| formula | space group | functional | result |
|---|---|---|---|
| K$_{2}$NaBO$_{3}$ | C2 | r2SCAN meta-GGA | magnitude of the B quadrupole coupling constant 2.55 MHz; frequency of the uppermost B NQR line 1.28 MHz |
| ZrNbPt$_{4}$ | C2/m | r2SCAN meta-GGA | magnitude of the Nb quadrupole coupling constant 11.6 MHz; frequency of the uppermost Nb NQR line 1.89 MHz |
| h-ZrRuP | P-62m | r2SCAN meta-GGA | magnitude of the Ru quadrupole coupling constant 41.4 MHz; frequency of the uppermost Ru NQR line 11.7 MHz |
| K$_{2}$AuAs | Cmcm | r2SCAN+rVV10 | magnitude of the As quadrupole coupling constant 78.0 MHz; frequency of the uppermost As NQR line 39.1 MHz |
| Sc$_{2}$Mg$_{2}$Cu$_{3}$ | R$\bar{3}$m | r2SCAN meta-GGA | magnitude of the Mg quadrupole coupling constant 4.60 MHz; frequency of the uppermost Mg NQR line 1.38 MHz |
| ZrNbBi | I4/mmm | r2SCAN meta-GGA | magnitude of the Nb quadrupole coupling constant 90.4 MHz; frequency of the uppermost Nb NQR line 15.1 MHz; electric field gradient (EFG) V$_{zz}$ at bismuth nuclei 0.86 ×10²¹ V/m²; asymmetry parameter of the electric field gradient at Bi 0.00; magnitude of the Bi quadrupole coupling constant 8.80 MHz; frequency of the uppermost Bi NQR line 1.47 MHz |
| KNaNpBr$_{6}$ | P$\bar{3}$1c | r2SCAN+U | magnitude of the Na quadrupole coupling constant 0.261 MHz; frequency of the uppermost Na NQR line 0.130 MHz; electric field gradient (EFG) V$_{zz}$ at bromine nuclei 11.6 ×10²¹ V/m²; asymmetry parameter of the electric field gradient at Br 0.45; magnitude of the Br quadrupole coupling constant 86.9 MHz; frequency of the uppermost Br NQR line 44.9 MHz |
| Hf$_{3}$Pd$_{2}$ZnAl$_{3}$ | P$\bar{6}$2m | r2SCAN meta-GGA | magnitude of the Pd quadrupole coupling constant 58.3 MHz; frequency of the uppermost Pd NQR line 17.5 MHz; electric field gradient (EFG) V$_{zz}$ at zinc nuclei 0.73 ×10²¹ V/m²; asymmetry parameter of the electric field gradient at Zn 0.00; magnitude of the Zn quadrupole coupling constant 2.16 MHz; frequency of the uppermost Zn NQR line 0.647 MHz |